Task: estimate the r2SCAN+rVV10 on rescaled r2SCAN geometries result for a Heᵢ center in wolfram (W) [Pm-3n] (in equilibrium with helium at 1 bar, assuming no compound precipitates) (remark: not checked against measurements).
Answer: log10 of the equilibrium concentration of dissolved He in atoms per host atom at 100 °C -83.8, log10 of the equilibrium concentration of dissolved He in atoms per host atom at 400 °C -48.9 and log10 of the equilibrium concentration of dissolved He in atoms per host atom at 800 °C -32.7

Q: What does PBEsol on rescaled r2SCAN geometries give for a Heᵢ center in dipalladium silicide (Pd₂Si) [P-62m] (in equilibrium with helium at 1 bar, assuming no compound precipitates) (remark: not checked against measurements)?
A: The log10 of the equilibrium concentration of dissolved He in atoms per host atom at 100 °C is -42.0, the log10 of the equilibrium concentration of dissolved He in atoms per host atom at 400 °C is -26.2 and the log10 of the equilibrium concentration of dissolved He in atoms per host atom at 800 °C is -18.9.